DFT results

an O vacancy near the interface of amorphous La2O3 on amorphous HfO2, 4.5 Å into the amorphous La2O3 from interface 2, at a site bonded to 4 La by r2SCAN meta-GGA (remark: one site in one model; a lower electronic state wasn't relaxed; not converged with the cell's size; a lower structure may be missing; the same calculation in HSE06 missed its lab check) => U_eff (q = +1) 0.91 eV
interstitial O near the interface of SiO2 on Si(111), 0.7 Å into the Si from interface 2, bonded to 2 Si at charge 0, bonded to 2 Si at charge -2 by HSE06 hybrid DFT (remark: one site in one model; its rebonding leaves an atom further out short of a bond; the defect moves or rebonds away from this site; its depth differs with its charge; this method missed its lab check) => U_eff (q = -1) -1.88 eV